Computed values

InGaMgO4 (R3m), (11-20) surface, 6.7 Å film by DFT-LDA (remark: doubtful: it includes the strain energy of another functional's geometry) -> specific surface energy 1.48 J/m²
wurtzite aluminum monophosphide (P63mc), (10-10) surface plane, slab thickness = 10.0 Å by r2SCAN meta-GGA (remark: doubtful: it includes the strain energy of another functional's geometry) -> specific surface energy 0.92 J/m²
RuNi (P4/mmm), (110) surface plane, slab thickness = 5.5 Å by SevenNet-l3i5 (machine-learned potential) -> specific surface energy 2.34 J/m²
ZrTiSi2 (Pmn21), (100) surface plane, slab thickness = 5.6 Å by DFT (PBEsol) (remark: doubtful: it includes the strain energy of another functional's geometry) -> specific surface energy 2.06 J/m²
RhCo (Pmmn), (100) surface plane, slab thickness = 6.5 Å by DFT-LDA -> specific surface energy 3.05 J/m²
Ga3P2As (P3m1), (11-20) surface, 3.9 Å film by MS2 (remark: doubtful: it includes the strain energy of another functional's geometry) -> specific surface energy 0.65 J/m²
zirconium(IV) oxide (P42/nmc), (100) surface plane, slab thickness = 3.6 Å by MACE-MPA-0 (machine-learned potential) -> specific surface energy 0.82 J/m² [observed: ZrO2 (tetragonal, P42/nmc): mean surface energy = 0.9 J/m² (powder, nanostructure, surface enthalpy, nanocrystalline, area from XRD crystallite size, oxide melt solution calorimetry)]
HfZrN (Pmn21), (100) surface plane, slab thickness = 6.6 Å by PET-OMAD-S (machine-learned potential) -> specific surface energy 2.26 J/m²
MnP-type chromium monoarsenide, (010) surface plane, slab thickness = 7.2 Å by DFT (PBE) -> specific surface energy 1.20 J/m²
LiNbO3-type lithium metatantalate, (11-20) surface plane, slab thickness = 5.1 Å by CHGNet 0.3.0 (machine-learned potential) -> specific surface energy 0.82 J/m²
rhodium monogermanide (Pnma), (001) surface plane, slab thickness = 12.9 Å by DFT (PBE) (remark: doubtful: it includes the strain energy of another functional's geometry) -> specific surface energy 1.59 J/m²
TaNbC2 (P-6m2), (11-20) surface plane, slab thickness = 5.5 Å by DFT (PBEsol) -> specific surface energy 2.34 J/m²
TiCrC2 (R-3m), (11-20) surface plane, slab thickness = 5.9 Å by r2SCAN meta-GGA -> specific surface energy 2.94 J/m²
CuAl7 (Pmmm), (110) surface plane, slab thickness = 4.6 Å by EAM (force field) -> specific surface energy 1.03 J/m²
D03 TaW3, (110) surface plane, slab thickness = 9.0 Å by DFT (PBEsol) -> specific surface energy 3.42 J/m²
HfZrCN (P4/mmm), (110) surface plane, slab thickness = 9.2 Å by DFT (PBEsol) (remark: doubtful: it includes the strain energy of another functional's geometry) -> specific surface energy 1.69 J/m²
YInN2 (P4/mmm), (110) surface plane, slab thickness = 11.9 Å by DFT (PBEsol) -> specific surface energy 0.93 J/m²
VTaC2 (P4/mmm), (110) surface, 6.5 Å film by r2SCAN meta-GGA (remark: doubtful: it includes the strain energy of another functional's geometry) -> specific surface energy 1.52 J/m²
AgAl (I41/amd), (001) surface, 12.5 Å film by PET-OMat-S (machine-learned potential) -> specific surface energy 0.93 J/m²
WCr2Si6 (C222), (001) surface, 6.4 Å film by DFT (PBE) (remark: doubtful: it includes the strain energy of another functional's geometry) -> specific surface energy 1.85 J/m²
orthorhombic perovskite calcium ruthenium trioxide, (100) surface plane, slab thickness = 8.3 Å by DFT (PBEsol) -> specific surface energy 1.40 J/m²
delafossite silver aluminium oxide (R-3m), (11-20) surface plane, slab thickness = 4.3 Å by DFT-LDA (remark: doubtful: it includes the strain energy of another functional's geometry) -> specific surface energy 1.70 J/m²
hcp copper, (10-10) surface plane, slab thickness = 6.6 Å by DFT (PBEsol) -> specific surface energy 1.67 J/m² [observed: Cu (Fm-3m): mean surface energy = 1.78 J/m²]
GeSnSSe (R3m), (11-20) surface plane, slab thickness = 6.0 Å by r2SCAN meta-GGA -> specific surface energy 0.32 J/m²
PbAl2HfO6 (P-3m1), (11-20) surface plane, slab thickness = 3.5 Å by CHGNet 0.3.0 (machine-learned potential) -> specific surface energy 0.26 J/m²
Zn2Ti3O8 (R-3m), (0001) surface, 9.4 Å film by DFT-LDA (remark: doubtful: it includes the strain energy of another functional's geometry) -> specific surface energy 0.42 J/m²
ζ′-Ag2Ga, (10-10) surface plane, slab thickness = 20.3 Å by DFT (PBE) -> specific surface energy 0.76 J/m²
half-Heusler LiInSn, (110) surface plane, slab thickness = 11.8 Å by DFT (PBEsol) -> specific surface energy 0.55 J/m²
Au3In (I4/mmm), (100) surface, 4.1 Å film by DFT (PBE) (remark: doubtful: it includes the strain energy of another functional's geometry) -> specific surface energy 0.63 J/m²
Ni9Al2Ge (P-3m1), (0001) surface plane, slab thickness = 12.2 Å by SevenNet-l3i5 (machine-learned potential) -> specific surface energy 1.90 J/m²
gallium mononitride, (10-10) surface plane, slab thickness = 11.0 Å by PET-OMAD-S (machine-learned potential) -> specific surface energy 1.71 J/m²
InAlN2 (P3m1), (11-20) surface, 5.0 Å film by DFT (PBEsol) -> specific surface energy 1.69 J/m²